DFT results

crystal	case	functional	remark	result
InGaZnO4 (R3m) with Hf on 11.1% of the Ga sites (1.4×10²¹ cm⁻³)	crystal with Ga and Zn in separate layers, periodic array of neutral dopants, at the undoped r2SCAN lattice, no spin-orbit coupling	LAK on r2SCAN geometries	the same calculation in HSE06 missed its lab check	calculated change in the band gap (undoped host with as many electrons in jellium) 0.017 eV; rise of the absorption edge (undoped host with as many electrons in jellium) 1.343 eV; optical effective mass (undoped host with as many electrons in jellium) 0.465 m_e; unscreened plasma energy (undoped host with as many electrons in jellium) 2.01 eV
4H-SiC (P63mc) with Sb on 2.78% of the C sites (1.3×10²¹ cm⁻³)	periodic array of neutral dopants, site beside 4 Si (hexagonal), at the undoped r2SCAN lattice, site symmetry 3m, no spin-orbit coupling	LAK on r2SCAN geometries	not checked against measurements; another form is close in energy, and other methods may prefer it	spectral weight kept by the unfolded band (at the Fermi surface) 63 %; share of the band on Sb (at the Fermi surface) 5.7 %; share of the band on the replaced atom before doping (at the Fermi surface) 0.7 %
h-BN-like GaN with 33.3% Sc substitution on the cation sublattice, layers constrained to be planar	in-plane lattice fixed to that of wurtzite (0001) at -3% biaxial strain, one Ga₃₂Sc₁₆N₄₈ special quasirandom structure	PBEsol	not checked against measurements	lattice constant a 3.200 Å; lattice constant c 5.651 Å
wurtzite Al0.75Sc0.25N with Zn on 8.33% of the cation sites and O on 8.33% of the anion sites	stress-free, one quasi-random Al32Sc12Zn4N44O4 cell, single domain	LDA	the same calculation in r2SCAN+rVV10 missed its lab check	piezoelectric constant d33 21.5 pm/V; piezoelectric constant d31 -7.9 pm/V; piezoelectric constant d15 -3.2 pm/V; piezoelectric constant d33,f of a clamped film (along c) 11.90 pm/V
an O vacancy near the interface of amorphous SiO2 on amorphous InGaZnO4 (model 2)	0.4 Å into the amorphous SiO2 from interface 1, at a site bonded to 2 In + 1 Si	r²SCAN	one site in one model; includes a wider rearrangement of the stack; the same calculation in HSE06 missed its lab check	transition level above valence band of amorphous InGaZnO4 (+2/0) 0.74 eV
N on O's site in amorphous In-Ga oxide (In:Ga = 1:2)	at an O site originally bonded to Ga at 1.89 Å, Ga at 2.10 Å, In at 2.21 Å, In at 2.24 Å	HSE06 (relaxed in HSE06)	a learned potential made the glass; not checked against measurements, and a related check on crystals missed; one site in one model	transition level below conduction band (+1/0) 0.58 eV; transition level below conduction band (0/-1) 1.13 eV; transition level above valence band (+1/-1) 2.00 eV; transition level above valence band (+1/0) 2.27 eV; transition level above valence band (0/-1) 1.72 eV
rock salt GaN with Zn on 33.3% of the cation sites and Ta on 16.7% of the cation sites	stress-free, one quasi-random Ga24Zn16Ta8N48 cell	LDA	not checked against measurements	lattice constant a 4.266 Å
Nb₂CP MAX phase	relaxed using the r2SCAN functional	r²SCAN	-	mean Fermi velocity 6.67 ×10⁵ m/s